Calculations on MnNi5 in Cmmm with DFT (LDA) yield a calculated band gap of 0.00 eV.
With DFT-PBEsol, we obtain for SnPb3SSe3 in R3m a volume of 27.2 Å³ per atom.
Calculations on Al1 La1 Se2 in Pmn21 with DFT-r2SCAN yield an electron effective mass of 0.93 electron masses.
Calculations on Au1 La1 S2 in Pmma with DFT-HSE06 yield an electron effective mass of 0.44 electron masses.
With DFT-r2SCAN, we obtain for Br6 Cs2 Ge1 Pb1 in R-3 (at a pressure of 3 GPa) a lowest optical phonon at the zone centre (negative if imaginary) of 14.38 cm⁻¹.
With HSE06+D3(BJ), we obtain for Cu2 O6 Si1 Sn1 in Pmm2 (remark: not the ground state) an electron effective mass of 0.47 electron masses.
With DFT (LDA), we obtain for Be1 Hg3 S3 Te1 in R3m a calculated band gap of 0.40 eV.
With mBEEF, we obtain for Be1 Cu2 Sn1 Te4 in I-42m (remark: doubtful: it includes the strain energy of another functional's geometry) a formation energy of -0.25 eV per atom.
Calculations on Ga5 P3 Se3 in Pmm2 with DFT-PBEsol (remark: doubtful) yield a mean electronic relative permittivity of 9.612 and a long-wavelength refractive index (mean over directions) of 3.100.
With DFT-HSE06, we obtain for Hg2SeTe in P3m1 (on the lattice of Cd2SeTe) a calculated band gap of 0.00 eV.
With DFT-r2SCAN, we obtain for Rb2CdHgSb2 in P-6m2 (remark: without LO-TO splitting) a highest zone-center phonon of 160 cm⁻¹.
Calculations on GeS2 in P42/nmc with PBEsol+D3 yield a calculated smallest direct gap of 1.284 eV.